DFT results

According to harmonic transition-state theory on r2SCAN+rVV10//rev-vdW-DF2, the splitting of surface-bound SiI2CH3 into surface-bound SiICH3 and one iodine adatom on the silicon/titanium-terminated (131) face of C54 TiSi2 (a-axis shortest, c-axis longest) (remark: the same calculation in rev-vdW-DF2 missed its lab check on barriers) has a log10 of the forward rate constant in s⁻¹ (200 °C) of 12.3, a log10 of the forward rate constant in s⁻¹ (300 °C) of 12.3, a log10 of the forward rate constant in s⁻¹ (400 °C) of 12.4 and a log10 of the backward rate constant in s⁻¹ (300 °C, per site at unit coverages) of 9.8. According to DFT (r2SCAN), (V_N + H) near the interface of GaN(0001) with overlying Al2O3 (in the GaN, 4.1 Å away from interface 1 with Al2O3, gallium face (0001)) (remark: one site in one model; the passivant doesn't stay bonded at the defect; not checked against measurements) has a binding energy (positive if bound) relative to a free H atom (charge +2 before and after) of 3.36 eV, a binding energy (positive if bound) relative to a free H atom (Fermi level at the VBM of GaN) of 3.28 eV and a binding energy (positive if bound) relative to a free H atom (Fermi level at mid-gap of GaN) of 2.10 eV. According to harmonic transition-state theory on rev-vdW-DF2, the elementary step *H2O → *OH + *H on Ru(0001) in the presence of 1.9 adsorbed MeCp per nm² (in-plane cell area 1.59 nm²) (remark: this method missed its lab check on clean surfaces' barriers) has a log10 of the forward rate constant in s⁻¹ (200 °C) of 7.5, a log10 of the forward rate constant in s⁻¹ (300 °C) of 8.4, a log10 of the forward rate constant in s⁻¹ (400 °C) of 9.0 and a log10 of the backward rate constant in s⁻¹ (300 °C, per site at unit coverages) of 2.3. At the r2SCAN ΔSCF level, an O atom (neighbours Zn at 1.97 Å (which has 4 O), In at 2.23 Å (5 O), In at 2.27 Å (5 O), In at 2.33 Å (6 O); 2.8 Å from the defect) at interstitial H (charge -1; as H on metal; nearest metals In at 1.7 Å, In at 1.8 Å, In at 2.7 Å, Zn at 3.4 Å and Zn at 3.6 Å) in amorphous In-Zn mixed oxide with a molar In-to-Zn ratio of 5:1 (remark: not checked against measurements; a learned potential made the glass; usually not the lowest form at this charge; without the cell's charged background, about 0.2 eV higher per unit of positive charge) shows a core-level O 1s binding-energy shift (relative to its element's mean in the defect-free film) of -0.44 eV. At the optB88-vdW on rev-vdW-DF2 geometries level, an ordered monolayer of the carboxylic acid C11H5F17O2 (R-COOH → RCOO* + ½ H2, R = 1H,1H,2H,2H-perfluorodecyl) on Ta-terminated (0001) face of θ-TaN (Γ = 3.36 molecules nm⁻², 1/cell) (remark: not checked against measurements; the uncoated surface has a lower, rebuilt form; a carboxylate has bent over, and binds through its carbon too) shows a reaction energy per molecule (from the uncoated surface and the gas, negative if favourable) of -4.65 eV. According to DFT (r2SCAN), a Zn atom (bonded to 4 O; 3.30 Å from the defect) at an O vacancy holding one H (charge +1; as H on metal; the missing O was bonded to 3 In and 2 Zn; nearest metals Zn at 1.9 Å, In at 2.1 Å, In at 2.5 Å, In at 2.7 Å and Zn at 2.7 Å) in amorphous In-Zn mixed oxide with a molar In-to-Zn ratio of 1:2 (remark: not checked against measurements; a learned potential made the glass; without the cell's charged background, about 0.2 eV higher per unit of positive charge; with the core hole its sign may differ) has an initial-state Zn 1s binding-energy shift (relative to its element's mean in the defect-free film) of 0.17 eV and an initial-state Zn 1s binding-energy shift (relative to the same atom without the defect) of 0.11 eV. At the DFT (r2SCAN) level, a Si_Y-Zr_Y pair in cubic yttrium(III) oxide (charge -1, C1 symmetry, atom: the defect's Si, with 2 O as neighbours) shows an on-site force constant (stiffest axis, with all other atoms held) of 24.6 eV/Å², an on-site force constant (middle axis, with all other atoms held) of 17.9 eV/Å² and an on-site force constant (softest axis, with all other atoms held) of 4.72 eV/Å². At the BEEF-vdW on rescaled rev-vdW-DF2 geometries level, H_Co in FM Co(0001) (site depth 4.0 Å) (H against the vacancy wall, formation of the vacancy counted) (remark: the same calculation in rev-vdW-DF2 missed its lab check on pure metals) shows a substitution energy (H taken from gaseous ½ H2, Co returned to ferromagnetic solid Co) of 2.01 eV. At the hybrid DFT (HSE06) level, a F_O-V_O pair in rutile germanium oxide (No. 136) (charge 0, spin 1/2, about C2v symmetry, nucleus: F with 1 Ge at 1.82 Å, part of the defect, 2.18 Å from the atom with the most spin) shows a net spin on the atom (in its Voronoi cell) of 0.031 electrons and a net p spin on the atom (in its PAW sphere) of 0.023 electrons. According to r2SCAN on HSE06 geometries, a Ti_Hf-H_i pair in hafnium dioxide (No. 29) (charge -2, spin 1/2, about C1 symmetry, nucleus: Ti with 7 O at 2.08 to 2.47 Å, part of the defect and with the most spin) (remark: transition-metal guests' couplings missed their lab check; much of the isotropic part may be the PAW potential's error; the electron may be partly the host's own; the orbital term is left out, and may be large; in a test radical the isotropic part was over 25% off the all-electron value) has an isotropic ⁴⁷Ti hyperfine coupling a of 26.4 MHz. According to HSE06 on r2SCAN geometries, an In atom (bonded to 5 O; 3.38 Å from the defect) at interstitial H (charge -1; as H on metal; nearest metals In at 1.8 Å, In at 1.9 Å, Zn at 2.7 Å, Zn at 3.4 Å and In at 3.4 Å) in amorphous phase of In-Ga-Zn-O with 5:1:3 cation stoichiometry (remark: such values missed their lab check, which had only other elements; a learned potential made the glass; usually not the lowest form at this charge; includes a lasting rearrangement of the glass) has a quadrupole coupling C_Q of ¹¹⁵In of 190 MHz. At the rev-vdW-DF2 level, the elementary step *BOC(CF3)(CHC(CF3)(O)) → *hfac + *B over Ir(100) (hfac: hexafluoroacetylacetonate) (remark: this method missed its lab check) shows an activation barrier from the adsorbed reactant of 1.07 eV. According to r2SCAN+rVV10//rev-vdW-DF2, the reaction Ti(N(CH3)2)2(NH3)(Cp)* → Ti(HN(CH3)2)(N(CH3)2)(NH2)(Cp)* on N/Ti-terminated TiN(100) (remark: this method puts whole depositions too far uphill) has a reaction energy (each species adsorbed separately) of -0.19 eV. At the DFT (PBEsol) level, the (597) facet of cobalt disilicide (CaF₂ structure, non-reconstructed, cut off-axis from (111), complete Si–Co–Si sandwich atop each terrace, step-edge termination with the next-to-lowest PBEsol energy midway between the Si-rich and Co-rich limits, fewest neighbors on Si (5), no excess of either element) (remark: not checked against measurements) shows a surface energy of 2.04 J/m2. At the RPBE + defect scattering theory level, an O_i-V_Al pair in copper dialuminide (No. 140) (remark: not checked against measurements) shows a residual resistivity in the dilute limit (averaged over directions) of 11.6 μΩ cm per at.%. According to HSE06 ΔSCF, a Si atom (bonded to 3 O at 1.63 to 1.68 Å and 1 Si at 2.58 Å; 1.4 Å from the defect's centre; 2.0 Å into the amorphous SiO2 from the interface) at an O vacancy (charge 0; 3.1 Å into the amorphous SiO2 from the interface) in a stack of non-crystalline Hf0.5Zr0.5O2 layer over a non-crystalline SiO2 underlayer (remark: atoms' shifts narrowly missed their lab check; one small model of the interface; the frozen core made Si's shifts 12% too large in test molecules) has a core-level Si 2p binding-energy shift (relative to the mean line inside the amorphous SiO2 without the defect) of -0.40 eV.